Simulation summary

Task: estimate the WC result for Mo2Ru2CN in Pm, no. 6.
Answer: electronic DOS in a window of about ±0.2 eV centered on the Fermi energy 0.566 states/eV per atom

Q: What does TM give for HfTiMo2Si4 in Pm (remark: doubtful: it includes the strain energy of another functional's geometry)?
A: The ΔE_f is -0.6 eV atom⁻¹.

Q: What does DFT (r2SCAN) give for K2MnF2Cl4 in I4/mmm, no. 139?
A: The volume per atom is 23 Å3/atom.

Q: What does HISS give for SnSi2O6 in Ima2, no. 46 (remark: without LO-TO splitting)?
A: The ω_max(Γ) is 1191 1/cm.

Q: What does DFT (r2SCAN) give for ZnBi2SnO6 in R3?
A: The electron effective mass is 0.84 m_0.

Q: What does SevenNet-l3i5 (machine-learned potential) give for NbPtAl2 in P4/mmm (+0.75% uniaxial strain along [001])?
A: The minimum optical phonon frequency ω_min at the Γ point (imaginary modes negative) is 96.91 1/cm.

Q: What does hybrid DFT (HSE06) give for Ga7AlN5As3 in P3m1 (-1.5% biaxial strain in the (0001) plane)?
A: The volume per atom is 15 Å3/atom.

Q: What does rVV10 give for NbBSe in R-3m?
A: The ΔE_f is -0.8 eV atom⁻¹.

Q: What does LDA (VWN) give for Ba2SrPbSe4 in P2/m, no. 10?
A: The computed electronic band gap is 2.1 eV.

Task: estimate the DFT (PBEsol) result for AuPdSn in F-43m, no. 216 (in the AuInSn lattice).
Answer: electronic DOS in a window of about ±0.2 eV centered on the Fermi energy 0.564 states/eV per atom and mean Fermi velocity ⟨v_F⟩ 7.560 10⁵ m/s

Q: What does hybrid DFT (HSE06) give for Rb2Mg2H4ClF in I4/mmm, no. 139?
A: The volume per atom is 16 Å3/atom.

Task: estimate the hybrid DFT (HSE06) result for Cu2YGaSe4 in I-42m (remark: doubtful).
Answer: electron effective mass 0.39 m_0